{"formula": "(0001)-oriented α-Al2O3 with a hydroxylated surface (15.3 bridging OH sites/nm²)", "case": "band of the rock of CH3 bonded to Si (the 2nd highest in wavenumber of 3 such; 2 modes per cell) at the reacting site before the step O-SiMe3* + ZnEt2 → O-ZnEt* + SiMe3Et (earlier: SiMe3(NMe2) binds at O-H and loses NMe2 as HNMe2), 1.4 nm² surface cell", "xc": "r2SCAN+rVV10", "remark": "such values missed their lab check in r2SCAN+rVV10", "intensity-weighted centroid of the harmonic frequencies [cm⁻¹]": 759}
{"formula": "β-phase Si3N4 (0001) surface with areal densities of 6.0 NH2/nm² and 6.0 NH/nm²", "case": "band of the antisymmetric C-H stretch of CH3 bonded to N (the lower in wavenumber of 2 such; 2 modes per cell) at the reacting site after the step N-H* + Mo(NtBu)2(NMe2)2 → N-Mo(NtBu)2(NMe2)* + HNMe2, 1.5 nm² surface cell", "xc": "rev-vdW-DF2", "remark": "such values missed their lab check in r2SCAN+rVV10; the product may have lower forms", "intensity-weighted centroid of the harmonic frequencies [cm⁻¹]": 2905}
{"formula": "H-terminated Si(111) (apart from the reaction site)", "case": "band of the B-H stretch of BH3 bonded to Si (the higher in wavenumber of 2 such; one mode per cell) at the reacting site after the step B2H6(g) → BH3* + BH3(g) (at two neighbouring top atoms (bare Si and bare Si)), 1.2 nm² surface cell", "xc": "r2SCAN+rVV10", "remark": "the product may have lower forms", "harmonic frequency [cm⁻¹]": 2450, "anharmonic vibrational frequency in the Morse approximation [cm⁻¹]": 2345, "ω_harm (D in place of H) [cm⁻¹]": 1786}
{"formula": "aminated monoclinic-phase HfO2(001) surface with 3.8 nm⁻² bridging NH2 plus 3.8 nm⁻² bridging OH", "case": "band of the O-H stretch of hydrogen-bonded OH bonded to two Hf (the higher in wavenumber of 2 such; one mode per cell) at the reacting site after the step N-H* + MoO2Cl2 → N-MoO2Cl* + HCl, 1.1 nm² surface cell", "xc": "GGA-PBEsol", "remark": "such values missed their lab check in r2SCAN+rVV10; the product may have lower forms", "harmonic frequency [cm⁻¹]": 2652}
{"formula": "α-cristobalite SiO2(101) with a single-silanol density of 4.9 nm⁻²", "case": "gain peak (mostly the scissor of NH2 bonded to Hf) in the infrared difference spectrum (after less before, reacting groups only, field normal to the surface, 20 cm-1 line width) of the step O-HfBr3* + NH3 → O-HfBr2(NH2)* + HBr (earlier: HfBr4 binds at O-H and loses Br as HBr), 1.6 nm² surface cell", "xc": "r2SCAN+rVV10", "remark": "such values missed their lab check in r2SCAN+rVV10; the product may have lower forms", "harmonic frequency [cm⁻¹]": 1534}
{"formula": "hydroxylated hexagonal La2O3(0001), with 10.0 OH per nm²", "case": "band of the O-H stretch of hydrogen-bonded OH bonded to Hf and two La (one mode per cell) at the reacting site after the step O-HfCl3* + H2O → O-HfCl2(OH)* + HCl (earlier: HfCl4 binds at O-H and loses Cl as HCl), 1.2 nm² cell", "xc": "r2SCAN+rVV10", "remark": "such values missed their lab check in r2SCAN+rVV10; one of several forms of this termination; the product may have lower forms", "harmonic frequency [cm⁻¹]": 3570, "ω_harm (D in place of H) [cm⁻¹]": 2598}
{"formula": "4H-SiC", "sg": "P63mc", "case": "B–Ga defect pair (B_Si–Ga_Si), 4H polytype, charge 0, C1 symmetry, local vibrational mode: the highest of 2, mostly of atoms other than the defect's B, in a phonon gap", "xc": "r²SCAN", "remark": "its lab check passed, but had no case like this", "harmonic vibrational frequency [cm⁻¹]": 698, "harmonic vibrational frequency (96-site supercell, single k-point) [cm⁻¹]": 689, "harmonic wavenumber ν̃ after ¹¹B → ¹⁰B isotope substitution of the defect boron atom [cm⁻¹]": 699}
{"formula": "Ge(100)-(2×1), with one OH and one H on each dimer, and every OH on the same side of the row", "case": "band of the N-C stretch of CH3 bonded to N (mixed with the N-C stretch of CH2 bonded to C and N; the higher in wavenumber of 2 such; 3 modes per cell) at the reacting site after the step O-H* + Hf(NEtMe)4 → O-Hf(NEtMe)3* + HNEtMe, 1.3 nm² cell", "xc": "r2SCAN+rVV10", "remark": "the product may have lower forms", "intensity-weighted centroid of the harmonic frequencies [cm⁻¹]": 1150}
{"formula": "cubic diamond (C)", "case": "Ge–O defect pair (Ge_C–O_C), charge -1, C1 symmetry, local vibrational mode: the only one, mainly a stretch of C-O", "xc": "RPBE at r2SCAN's lattice", "harmonic vibrational frequency [cm⁻¹]": 1418}
{"formula": "tungstenite (WS2)", "sg": "P63/mmc", "case": "Cl–H defect pair (Cl_S–H_i), 2H polytype, at the measured lattice, charge 0, Cs symmetry, local vibrational mode: the 3rd highest of 6, a bend or wag of H across its bonds to W and Cl", "xc": "HSE", "harmonic vibrational frequency [cm⁻¹]": 664}
{"formula": "GaN(10-10), with one NH2 on each top Ga and one H on each top N", "case": "band of the scissor of NH2 bonded to Ga (2 modes per cell) at the reacting site before the step N-H* + SiMe3(NMe2) → N-SiMe3* + HNMe2, 1.0 nm² cell", "xc": "rev-vdW-DF2", "intensity-weighted centroid of the harmonic frequencies [cm⁻¹]": 1523}
{"formula": "cubic BN", "case": "B self-interstitial (B_i), charge +1, D2d symmetry, local vibrational mode: the 2nd highest of 2, degenerate", "xc": "PBEsol at r2SCAN's lattice", "harmonic vibrational frequency [cm⁻¹]": 1394}
{"formula": "InAs(110), clean surface", "case": "band of the rock of CH3 bonded to N (the higher in wavenumber of 2 such; one mode per cell) at the reacting site after the step SiMe3(NMe2) → SiMe3* + NMe2*, 1.6 nm² surface cell", "xc": "r2SCAN+rVV10", "remark": "the product may have lower forms", "harmonic frequency [cm⁻¹]": 1246}
{"formula": "2H-WSe2", "sg": "P63/mmc", "case": "O–vacancy defect pair (O_Se–V_Se), 2H polytype, at the measured lattice, charge -1, Cs but nearly C3v symmetry, local vibrational mode: the 2nd highest of 3", "xc": "GGA-PBEsol", "harmonic vibrational frequency [cm⁻¹]": 485}
{"formula": "bare Ru(0001)", "case": "band of the Ru-C stretch of CH bonded to two C, Pt and Ru (mixed with the skeletal bend at CH bonded to two C, Pt and Ru; 2 modes per cell) at the reacting site after the step Pt(MeCp)Me3 → C9H15Pt* + H* (Pt(MeCp)Me3 dissociates at a C-H bond of the ring's methyl), 1.0 nm² cell", "xc": "GGA-PBEsol", "remark": "such values missed their lab check in r2SCAN+rVV10; the product may have lower forms", "intensity-weighted centroid of the harmonic frequencies [cm⁻¹]": 340}
{"formula": "Mo(110), with half a layer of O in threefold hollows (2×1)", "case": "gain peak (mostly the scissor of NH2 bonded to Mo and N) in the infrared difference spectrum (after less before, reacting groups only, field normal to the surface, 20 cm-1 line width) of the step N2H4 → NHNH2* + H* (N2H4 dissociates at a bond to H), 1.1 nm² cell", "xc": "r2SCAN+rVV10", "remark": "such values missed their lab check in r2SCAN+rVV10; the product may have lower forms", "harmonic frequency [cm⁻¹]": 1607}
{"formula": "clean Rh(111) surface", "case": "band of the antisymmetric Ti-Cl stretch of Cl bonded to Rh and Ti (one mode per cell) at the reacting site after the step TiCl4 → TiCl3* + Cl*, 1.0 nm² surface cell", "xc": "r2SCAN+rVV10", "remark": "such values missed their lab check in r2SCAN+rVV10; the product may have lower forms", "harmonic frequency [cm⁻¹]": 361}
{"formula": "CuAu-I ordered InGaAs2", "sg": "P-4m2", "case": "Si on In's site next to a vacancy of Ga, In and Ga in alternate (001) planes (the real alloy is mostly random), charge -2, C1 symmetry, local vibrational mode: the 3rd highest of 3", "xc": "RPBE at r2SCAN's lattice", "harmonic vibrational frequency (64-site supercell, single k-point) [cm⁻¹]": 339}
{"formula": "amorphous InGaZnO4 with a surface OH density of 6.9 nm⁻²", "case": "band of the O-H stretch of OH bonded to Al and Zn (one mode per cell) at the reacting site after the step O-AlCl2* + H2O → O-AlCl(OH)* + HCl (earlier: AlCl3 monomer binds at O-H and loses Cl as HCl), 1.2 nm² surface cell", "xc": "rev-vdW-DF2", "remark": "such values missed their lab check in r2SCAN+rVV10; one small patch, and a learned potential made the glass; the product may have lower forms", "harmonic frequency [cm⁻¹]": 3682}
{"formula": "bixbyite In2O3", "sg": "Ia-3", "case": "F on O's site next to Si on In's site, charge +2, C1 symmetry, local vibrational mode: the 2nd highest of 5", "xc": "HSE06 at r2SCAN's lattice", "remark": "its lab check passed, but had no case like this", "harmonic vibrational frequency [cm⁻¹]": 770}
{"formula": "2H-MoS2", "sg": "P63/mmc", "case": "N on S's site next to O on S's site, 2H polytype, at the measured lattice, charge -1, C3v symmetry, local vibrational mode: the highest of 3, shared by the defect's N and O", "xc": "HSE", "harmonic vibrational frequency [cm⁻¹]": 713}
{"formula": "clean (-111) facet of m-ZrO2", "case": "band of the C-H stretch of CH3 bonded to N (the higher in wavenumber of 2 such; one mode per cell) at the reacting site after the step SiMe3(NMe2) → SiMe3* + NMe2*, 1.3 nm² surface cell", "xc": "rev-vdW-DF2", "remark": "such values missed their lab check in r2SCAN+rVV10; the product may have lower forms", "harmonic frequency [cm⁻¹]": 2919}
{"formula": "AlN(10-10) with 1 ML NH2 atop surface Al and 1 ML H atop surface N (one per site)", "case": "band of the rock of NH2 bonded to Hf (the lower in wavenumber of 2 such; 2 modes per cell) at the reacting site before the step N-H* + N-Hf(NH2)3* → (N)2Hf(NH2)2* + NH3 (earlier: HfCl4 binds at N-H and loses Cl as HCl, then NH3 replaces the grafted group's Cl with NH2, releasing HCl (three times)), 0.9 nm² surface cell", "xc": "GGA-PBEsol", "remark": "another conformer than in r2SCAN+rVV10; less sure, as it couples to atoms that were held", "intensity-weighted centroid of the harmonic frequencies [cm⁻¹]": 463}
{"formula": "Ir(111), with a quarter layer of O in fcc hollows (2×2)", "case": "band of the C-H stretch of CH bonded to two C, Ir and Pt (mixed with the symmetric C-H stretch of CH3 bonded to Pt; one mode per cell) at the reacting site after the step Pt(MeCp)Me3 → C9H15Pt* + H* (Pt(MeCp)Me3 dissociates at a C-H bond of the ring's methyl), 1.0 nm² surface cell", "xc": "r2SCAN+rVV10", "remark": "such values missed their lab check in r2SCAN+rVV10; the product may have lower forms", "harmonic frequency [cm⁻¹]": 3009, "anharmonic vibrational frequency in the Morse approximation [cm⁻¹]": 2873, "ω_harm (D in place of H) [cm⁻¹]": 2213}